Computed values

Formula & Symmetry & System & Functional & Result \\
\hline
La2W2C3 & C2/m & - & SCAN & DOS within ~0.2 eV of EF 0.314 states/eV per atom \\
hexagonal Au2 Ca1 & P6/mmm, no. 191 & - & PET-OMat-S (machine-learned potential) & B0 56 GPa \\
rhombohedral Ge1 Rh4 Sc2 Zn1 & R-3m, no. 166 & - & r²SCAN+rVV10 & atomic volume 15 Å3/atom \\
Cs2ZnCdAs2 & P-4m2 & - & M11-L & reciprocal of the direction-averaged inverse hole effective mass 0.625 m₀ \\
orthorhombic Co2 V1 & Immm, no. 71 & same cell size and shape as VPt2 & PBEsol+DMFT & largest screened d-shell local moment in the paramagnetic phase 0.845 μ_B; largest unscreened (instantaneous) d-shell local moment 2.101 μ_B; quasi-particle mass in units of the bare band mass 2.457 \\
orthorhombic O8 Si1 Sn1 Ti2 & Imm2, no. 44 & - & r2SCAN & atomic volume 10 Å3/atom \\
hexagonal Ag1 Ca1 Sb1 & P-6m2, no. 187 & - & PET-MAD-S 1.6 (machine-learned potential) & B0 45 GPa \\
orthorhombic H1 Ni1 O2 & Pmn21, no. 31 & - & rev-vdW-DF2 & DOS within ~0.2 eV of EF 0.371 states/eV per atom \\